Task: estimate the DFT-r2SCAN result for rhombohedral ScNb3(PO4)6 (R3).
Answer: effective mass of electrons 7.20 m_0

Task: estimate the r2SCAN+rVV10 result for triclinic C14H32CaN10O16 (P-1).
Answer: effective mass of electrons 8.00 m_0

Task: estimate the r2SCAN+rVV10 result for monoclinic Na2Tl3AgCl6 (C2/m).
Answer: effective mass of electrons 0.57 m_0

Q: What does r2SCAN+rVV10 give for TlNpSe2Cl (P21/m)?
A: The effective mass of electrons is 8.40 m_0.

Q: What does r2SCAN+rVV10 give for AgOF2 (C2)?
A: The effective mass of electrons is 14.00 m_0.

Q: What does DFT-r2SCAN give for tetragonal Tl2CdCl2F2 (I4/mmm)?
A: The effective mass of electrons is 0.47 m_0.

Q: What does DFT-r2SCAN give for orthorhombic AgAlSnSe4 (Imma)?
A: The effective mass of electrons is 0.13 m_0.

Q: What does DFT-r2SCAN give for rhombohedral Na4PrPu3S8 (R-3m)?
A: The effective mass of electrons is 8.40 m_0.

Task: estimate the DFT-r2SCAN result for orthorhombic FrKAu2 (Amm2).
Answer: effective mass of electrons 0.20 m_0

Q: What does r2SCAN+rVV10 give for Sr2PaScAs4 (P2/m)?
A: The effective mass of electrons is 0.45 m_0.

Task: estimate the DFT-r2SCAN result for monoclinic silver dimolybdate (C2/m).
Answer: effective mass of electrons 2.00 m_0

Task: estimate the r2SCAN+rVV10 result for triclinic C7H7KO6S (P-1).
Answer: effective mass of electrons 7.50 m_0

Task: estimate the r2SCAN+rVV10 result for tetragonal ordered Sr0.2Ca0.8Te (I4/mmm).
Answer: effective mass of electrons 0.37 m_0

Q: What does DFT-r2SCAN give for orthorhombic Eu3CmV4O16 (C222)?
A: The effective mass of electrons is 47.00 m_0.

Q: What does r2SCAN+rVV10 give for tetragonal ordered Cs0.5K0.5CaBi (P4mm)?
A: The effective mass of electrons is 0.21 m_0.

Task: estimate the r2SCAN+U result for Mn3O4F2 (C2/m).
Answer: effective mass of electrons 1.30 m_0